Calculations on C6H8AgBrN2 (space group P2_1/c) with r2SCAN+rVV10 yield an effective hole mass for density of states calculations of 6.1 m0, a N_v at 300 K of 3.8e+20 cm^-3 and a splitting of the top two valence bands of 0.00 eV.

With r2SCAN+rVV10, we obtain for PaO2I (space group Cmcm) an effective hole mass for density of states calculations of 4.5 m0, a N_v at 300 K of 2.4e+20 cm^-3 and a splitting of the top two valence bands of 0.00 eV.

Calculations on InCrCl6 (space group C2) with r2SCAN+U+rVV10 yield an effective hole mass for density of states calculations of 10 m0, a N_v at 300 K of 8.4e+20 cm^-3 and a separation of the two highest valence bands in the VBM spin channel of 0.03 eV.

With r2SCAN+U+rVV10, we obtain for dittmarite-type NH4CoPO4·H2O an effective hole mass for density of states calculations of 4.9 m0, a N_v at 300 K of 2.7e+20 cm^-3 and a separation of the two highest valence bands in the VBM spin channel of 0.48 eV.

With r2SCAN, we obtain for SnWO4 (tin(II) tungstate) (space group P2/c) an effective hole mass for density of states calculations of 1.1 m0, a N_v at 300 K of 2.9e+19 cm^-3 and a splitting of the top two valence bands of 1.34 eV.

Calculations on CAs2O5 (space group P1) with r2SCAN+rVV10 yield an effective hole mass for density of states calculations of 6.1 m0, a N_v at 300 K of 3.8e+20 cm^-3 and a splitting of the top two valence bands of 0.79 eV.

With r2SCAN+U+rVV10, we obtain for Ca2MnBr6 (space group C2/m) an effective hole mass for density of states calculations of 5.7 m0, a N_v at 300 K of 3.5e+20 cm^-3 and a separation of the two highest valence bands in the VBM spin channel of 0.02 eV.

With r2SCAN+rVV10, we obtain for Cs2CdZnP2 (space group Ibam) an effective hole mass for density of states calculations of 1.6 m0, a N_v at 300 K of 5.1e+19 cm^-3 and a splitting of the top two valence bands of 0.00 eV.

Calculations on KIn2TaCl8 (space group P-1) with r2SCAN+rVV10 yield an effective hole mass for density of states calculations of 1.1 m0, a N_v at 300 K of 2.8e+19 cm^-3 and a splitting of the top two valence bands of 0.80 eV.

With r2SCAN+rVV10, we obtain for Li2Cu2Br5 (space group P-1) an effective hole mass for density of states calculations of 5.1 m0, a N_v at 300 K of 2.9e+20 cm^-3 and a separation of the two highest valence bands in the VBM spin channel of 0.05 eV.

With r2SCAN+rVV10, we obtain for Na2IrH7 (space group C2/c) an effective hole mass for density of states calculations of 2.0 m0, a N_v at 300 K of 7.1e+19 cm^-3 and a splitting of the top two valence bands of 0.11 eV.

With r2SCAN+rVV10, we obtain for Ga2Te5 (digallium pentatelluride) (space group C2/m) an effective hole mass for density of states calculations of 0.92 m0, a N_v at 300 K of 2.2e+19 cm^-3 and a splitting of the top two valence bands of 0.36 eV.

Calculations on GaCrSe3 (space group P2_1/m) with r2SCAN+rVV10 yield an effective hole mass for density of states calculations of 1.6 m0, a N_v at 300 K of 5.3e+19 cm^-3 and a separation of the two highest valence bands in the VBM spin channel of 0.08 eV.

With r2SCAN+rVV10, we obtain for α-hafnium nitride bromide an effective hole mass for density of states calculations of 1.3 m0, a N_v at 300 K of 3.8e+19 cm^-3 and a splitting of the top two valence bands of 0.64 eV.

Calculations on Ti2IBrCl2 (space group Pmn21) with r2SCAN+U+rVV10 yield an effective hole mass for density of states calculations of 11 m0, a N_v at 300 K of 8.8e+20 cm^-3 and a separation of the two highest valence bands in the VBM spin channel of 0.00 eV.

With r2SCAN, we obtain for ferroelectric tin hexathiohypodiphosphate an effective hole mass for density of states calculations of 3.8 m0, a N_v at 300 K of 1.8e+20 cm^-3 and a splitting of the top two valence bands of 0.00 eV.

With r2SCAN+rVV10, we obtain for RbH2SBr (space group Pmma) an effective hole mass for density of states calculations of 3.4 m0, a N_v at 300 K of 1.6e+20 cm^-3 and a splitting of the top two valence bands of 0.00 eV.

With r2SCAN+rVV10, we obtain for AgAuF4 (silver tetrafluoroaurate) (space group C2/c) an effective hole mass for density of states calculations of 6.2 m0, a N_v at 300 K of 3.9e+20 cm^-3 and a splitting of the top two valence bands of 0.00 eV.

With r2SCAN+rVV10, we obtain for PuSnBr6 (space group C2/m) an effective hole mass for density of states calculations of 3.5 m0, a N_v at 300 K of 1.6e+20 cm^-3 and a separation of the two highest valence bands in the VBM spin channel of 0.06 eV.

With r2SCAN, we obtain for Tl2HAsO4 (space group P1) an effective hole mass for density of states calculations of 1.2 m0, a N_v at 300 K of 3.4e+19 cm^-3 and a splitting of the top two valence bands of 1.26 eV.

Calculations on Ca2(O2)Br2 (space group C2/m) with r2SCAN+rVV10 yield an effective hole mass for density of states calculations of 2.9 m0, a N_v at 300 K of 1.3e+20 cm^-3 and a splitting of the top two valence bands of 0.02 eV.

With r2SCAN+rVV10, we obtain for C8H20Cl4N2Pb (space group P21/c) an effective hole mass for density of states calculations of 1.2 m0, a N_v at 300 K of 3.4e+19 cm^-3 and a splitting of the top two valence bands of 0.86 eV.

With r2SCAN+rVV10, we obtain for C12H12BIN8Pb (space group P-1) an effective hole mass for density of states calculations of 6.1 m0, a N_v at 300 K of 3.8e+20 cm^-3 and a splitting of the top two valence bands of 0.00 eV.

With r2SCAN+rVV10, we obtain for CrTa2S6 (space group C2/m) an effective hole mass for density of states calculations of 2.5 m0, a N_v at 300 K of 9.9e+19 cm^-3 and a separation of the two highest valence bands in the VBM spin channel of 0.53 eV.